Calculated properties

diamond-cubic Ge (Fd-3m), N on Ge's site next to interstitial O, net spin 1 μB at charge 0 and 0 μB at charge -1 / r²SCAN (remark: such values missed their lab check) / effective phonon energy (charge 0, along the 0/-1 configuration coordinate): 15 meV / relaxation energy (charge -1, from the geometry of charge 0): 0.23 eV / Huang Rhys factor (charge -1, from the geometry of charge 0): 16 / effective phonon energy (charge -1, along the 0/-1 configuration coordinate): 14 meV
m-hafnia, magnesium-for-hafnium substitution paired with a titanium-for-hafnium substitution, spin magnetic moments of 1 and 0 μB in charge states -1 and -2, respectively / r²SCAN (remark: one charge is never the lowest (negative U); such values missed their lab check) / effective phonon energy (charge -1, along the -1/-2 configuration coordinate): 22 meV / relaxation energy (charge -2, from the geometry of charge -1): 1.06 eV / Huang Rhys factor (charge -2, from the geometry of charge -1): 28 / effective phonon energy (charge -2, along the -1/-2 configuration coordinate): 31 meV / emission width at 0 K (electron capture at charge -1): 0.56 eV